DFT results

| Formula | Symmetry | Case | Functional | Sn site moment, m(Sn) [Bohr magnetons] | Ω_rel [Å^3] | Shortest tin-molybdenum distance [Å] | Shortest tin-silicon distance [Å] |
|---|---|---|---|---|---|---|---|
| Mo1 Si2 | #139 | one added atom of tin, in a Si site, the original Si pushed off it | r²SCAN | 0 | 28.0 | 2.69 | 2.71 |